Simulation summary

Cl-covered Si(001)-2×1, neutral N atom on Si's site, in-plane supercell area 2.36 nm² | r2SCAN+rVV10 (remark: includes a rearrangement of the surface) | mean length of the N atom's bonds to the host (in the third atomic layer (between the dimer rows)): 1.84 Å | mean length of the N atom's bonds to the host (in the third atomic layer (under a dimer row)): 1.97 Å | mean length of the N atom's bonds to the host (in the fourth atomic layer (between the dimer rows)): 1.84 Å | mean length of the N atom's bonds to the host (in the fourth atomic layer (under a dimer row)): 1.83 Å | average N–host bond length for N in the sixth atomic layer: 1.84 Å
H:InP(001)-2×2, neutral N atom on P's site, every dimer bearing a single H, lateral cell area of 1.39 nm² | r2SCAN+rVV10 | mean length of the N atom's bonds to the host (in the top atomic layer (a covered site)): 2.17 Å | mean length of the N atom's bonds to the host (in the top atomic layer (a threefold site next to one anion)): 2.00 Å | mean N–host bond length d_avg at a site in the third atomic layer: 2.20 Å | mean length of the N atom's bonds to the host (in the fifth atomic layer): 2.23 Å | mean length of the N atom's bonds to the host (in the seventh atomic layer): 2.22 Å | mean length of the N atom's bonds to the host (in the ninth atomic layer): 2.23 Å